Computed values

Mg-Si co-doped wurtzite AlN with 16.7% Mg and 16.7% Si on the cation sites, (0001) monodomain film, in-plane biaxial strain +3%, a single quasi-random Al32Mg8Si8N48 configuration / r²SCAN+rVV10 / frozen-ion piezoelectric constant e33: -0.27 C/m² / e33^int: 2.36 C/m² / unrelaxed-ion elastic constant C33: 412 GPa
an O vacancy near the interface of HfO2/SiO2 on Si(110), 1.2 Å into the amorphous SiO2 from interface 1, the upper (110) face of Si against SiO2, total charge 0, reaction: Si-Si + H2 → Si-H + H-Si / RPBE (remark: one path at one site in one model; not checked against measurements) / ΔEIS vs. neutral site + H2(g): 0.78 eV / apparent activation energy relative to the separated neutral site and gas-phase H2: 2.10 eV / EFS relative to neutral site + H2(g): -0.15 eV